{"formula": "Cs6CdZnBr10", "sg": "I-42m", "xc": "PBE", "lattice constant a [Å]": 9.889, "unit-cell parameter c [Å]": 15.79}